Calculated properties

Si(110), with one F on each top Si atom, etch step (*Si)(*SiF)2SiF + F2(g) → (*SiF)2SiF2 + *SiF (F2 breaking the Si-Si back bond), 1.25 nm² cell by r²SCAN+rVV10 -> ΔE<sub>ZPE</sub> for forming the product from the separated reactants 0.07 eV
amorphous SiBCN network in which 8% of the atoms are hydrogen (simulation cell Si<sub>28</sub>B<sub>24</sub>N<sub>54</sub>C<sub>8</sub>H<sub>10</sub>), reaction B-C + CH3OH → B-OCH3 + H-C of one molecule with one B-C bond, at one 1.42 Å bond picked for a low product, with the attacked B bonded to 1 N and 1 C, and the leaving C to 1 B and 2 Si at angles of 117° and 125° to the bond by r²SCAN+rVV10 (remark: the glass is a bond-switching model; this glass's gap and easiest reactions may be those of defects; the molecule splits at another bond first; the attacked bond doesn't fully break) -> change in zero-point energy on reaction (from the free molecule and the empty glass) 0.08 eV
Ge(111) with one H bonded to every outermost Ge atom, etch step (*Ge)3GeBr + Br2(g) → (*Ge)2GeBr2 + *GeBr (Br2 breaking the Ge-Ge back bond), surface area of 1.25 nm² per cell by r²SCAN+rVV10 (remark: a ligand bridges two atoms, which the equation doesn't show; other bonds change too) -> reaction ZPE change, ΔZPE_rxn (product minus separated reactants) 0.01 eV
α-cristobalite SiO2(101) with 4.9 single silanols per nm², reaction O-V(NMe2)3* → O-V(NMe2)(NMeCH2)* + HNMe2 (hydrogen transfer between ligands; following O-H* + V(NMe2)4 → O-V(NMe2)3* + HNMe2; the grafted V is bonded to one O of the surface), 1.63 nm² cell by r²SCAN+rVV10 (remark: the initial surface has a lower form; the reference surface isn't in its lowest form) -> ZPE correction to the reaction energy, with separated products as the final state -0.03 eV
otherwise bare AlN(11-20) surface, reaction H2O(g) + C2H5* → OH* + C2H6(g) (exchange with a surface group; the molecule's H atom bonds to the surface group's C atom, and the rest of the molecule stays on the surface) at a surface Al atom, adsorbate on an adjacent N: H, cell area: 1.07 nm² by r²SCAN+rVV10 -> reaction zero-point energy change ΔZPE (infinitely separated reactants to infinitely separated products) 0.10 eV
bare α-Al2O3(0001), reaction SiH2(NHtBu)2 → SiH2(NHtBu)* + NHtBu* (dissociative adsorption), in-plane supercell area of 1.37 nm² by r²SCAN+rVV10 (remark: other bonds change too) -> ZPE(product) − ZPE(separated reactants) 0.02 eV
amorphous-phase La<sub>2</sub>Hf<sub>2</sub>O<sub>7</sub>, reaction La-O + HCl → La-Cl + H-O of one molecule with one La-O bond, one representative site: d(La–O) = 2.55 Å, attacked La neighbors 8 O, leaving O neighbors 1 Hf + 3 La, ∠La–O–X = 101°, 111°, 115° from this bond by r²SCAN+rVV10 (remark: a learned potential made the glass; other bonds change too; the molecule falls apart with no barrier; the attacked bond doesn't fully break; includes a lasting rearrangement of the glass) -> change in zero-point energy on reaction (from the free molecule and the empty glass) 0.14 eV
LaF<sub>3</sub>(0001) surface, ligand transfer F* + TiBr4 → Br* + TiFBr3, which hands Br to a top La atom (originally bonded to 9 F), surface area of 1.33 nm² per cell by r²SCAN+rVV10 (remark: other bonds change too) -> zero-point correction to ΔE<sub>r</sub>, non-interacting reactants to non-interacting products 0.01 eV
hydroxylated wurtzite ZnO(0001), OH_br density = 5.6 nm⁻² (br = bridging), reaction OH* + N2H4 → NHNH2* + H2O (surface group's replacement), A = 1.08 nm² per surface cell by r²SCAN+rVV10 (remark: the polar slab has an unscreened field; the product isn't quite the equation's) -> change in the reaction energy on including ZPE, for separated reactants going to separated products -0.08 eV
m-HfO<sub>2</sub>(-111) chlorinated to 9.2 Cl per nm², ligand transfer Cl* + SiI(CH3)3 → I* + SiCl(CH3)3, which hands I to a top Hf atom (originally bonded to 4 O and 3 Cl), surface area of 1.31 nm² per cell by r²SCAN+rVV10 (remark: a far lower form of the product probably exists; includes the strain of a crowded layer) -> zero-point correction to ΔE<sub>r</sub>, non-interacting reactants to non-interacting products -0.01 eV
amorphous-phase SnO<sub>2</sub>, reaction Sn-O + H2 → Sn-H + H-O of one molecule with one Sn-O bond, representative scissile bond of 2.03 Å, attacked Sn center 6-fold coordinated by O, departing O 3-fold by Sn, angled 107° and 127° from that bond by r²SCAN+rVV10 (remark: a learned potential made the glass; other bonds change too; reducing the cations instead may be far more favourable; the attacked bond doesn't fully break) -> change in zero-point energy on reaction (from the free molecule and the empty glass) 0.23 eV
otherwise adsorbate-free InN(10-10) surface, reaction SiH3* → SiH2* + H* (decomposition of an adsorbed fragment; the group's H moves to a surface N atom that is two bonds from its site, and its Si atom bonds to a surface In atom that is three or more bonds from its site) at two bonded surface atoms (In-H and N-SiH3), A = 1.61 nm² per surface cell by r²SCAN+rVV10 (remark: other bonds change too; the product isn't quite the equation's) -> ΔE<sub>ZPE</sub> of the reaction 0.02 eV
amorphous Si<sub>2</sub>N<sub>2</sub>O with 1.7 × 10¹⁴ NH<sub>2</sub>/cm², 3.4 × 10¹⁴ OH/cm² and 3.4 × 10¹⁴ NH/cm², etch step (*N)(*O)2Si(NH2) + HF(g) → (*O)2SiF(NH2) + *NH (HF breaking the Si-N back bond, with a neighbouring group of the surface as the proton's relay), Si site with initial bond lengths Si-O 1.63, 1.64 Å and Si-N 1.71, 1.72 Å, breaking the 1.72 Å bond, 1.18 nm² cell by r²SCAN+rVV10 (remark: its edge-sharing tetrahedra may be unusually reactive; one patch of a glass that a learned potential made; one site of one small amorphous model; the surface is metastable, as it has a lower form) -> ΔE<sub>ZPE</sub> for forming the product from the separated reactants 0.14 eV
(2×1) Si<sub>0.5</sub>Ge<sub>0.5</sub>(100) with one hydrogen atom chemisorbed on each atom of the surface dimers, etch step (*Si)SiH3 + *Ge-H → *Si-*Ge + SiH4(g) (SiH4 leaving, with a neighbour's H; once the site has reacted with 2 H2), Si site with initial bond lengths Si–H 1.48, 1.49, 1.49 Å and Si–Si 2.35 Å, 2.35 Å bond cleaved, 1.22 nm² cell by r²SCAN+rVV10 (remark: may include the relief of strain in an etched pit; one random arrangement of the alloy) -> ZPE correction to the reaction energy, separated products -0.07 eV
Ta(110) clean surface, reaction Cl* + SiH3* → SiH3Cl (ligand's removal by a reducing agent's fragment; following SiH3Cl → SiH3* + Cl*; the grafted Si is bonded to four Ta of the surface), A = 1.23 nm² per surface cell by r²SCAN+rVV10 -> ZPE correction to the reaction energy, with separated products as the final state 0.08 eV
Ni(111) clean surface, reaction ZnEt2 → ZnEt* + Et* (dissociative adsorption), A = 0.83 nm² per surface cell by r²SCAN+rVV10 -> difference in zero-point energy between the product and the separated reactants (product minus reactants) -0.06 eV